First-principles data

Pd5HgP (space group P4/mmm), neutral Hg vacancy, 28-atom cell; GGA-PBEsol; density of states N(E) averaged over approximately E_F ± 0.4 eV: 0.552 states/eV per atom
ZnHgMg2S4 (space group P3m1, trigonal), neutral F_i defect, 32-atom supercell, referenced to the pure elements; HSE (remark: doubtful: it includes the strain energy of another functional's geometry); ΔE_f: -1.6 eV
Al2VTi (100) surface (space group I4/mmm, tetragonal), 7.7 Å thick; HSE; WF: 4.3 eV
AuCu4 (space group I4/mmm); PET-OMat-S (machine-learned potential); Voigt–Reuss–Hill shear modulus: 28.67 GPa; polycrystalline Young's modulus (Hill): 80.50 GPa; c11: 174.2 GPa; c12: 116.5 GPa; c13: 137.2 GPa; c33: 138.5 GPa
PdPt2 (110) surface (space group I4/mmm, tetragonal), 3.9 Å thick; r²SCAN+D3(BJ)-ATM (remark: doubtful); density of states N(E) averaged over approximately E_F ± 0.2 eV: 1.745 states/eV per atom
SnAg4 (space group I4/m, tetragonal); vdW-DF3-opt2; calculated bandgap: 0.0 eV
NbHfPbBaO6 (space group F-43m, cubic); GGA-PBEsol; enthalpy of formation: -2.8 eV atom⁻¹
ZrTi4NbN6 (space group P3m1), neutral N vacancy (site 4 of 6), 48-atom cell, from the pure elements; r²SCAN (remark: doubtful: the cells may differ in a second way, such as a distortion that only some of them made, so their differences needn't come from the stated change); ΔE_f: 2.9 eV